First-principles data

[r²SCAN] RhZr3 (P4/mmm, no. 123): DOS at EF = 0.96 per eV per atom
[r²SCAN] AlInAu2Ca (P4/nmm, no. 129): DOS at EF = 0.38 per eV per atom
[r²SCAN] Sn3IrLa3Ge2 (P-62m, no. 189): DOS at EF = 0.59 per eV per atom
[r²SCAN] ScNiP (P21/m): DOS at EF = 0.18 per eV per atom